{"formula": "monoclinic Pd4SiGe3", "sg": "#6", "xc": "MACE-MPA-0 (machine-learned potential)", "volume [Å^3/atom]": 16.0}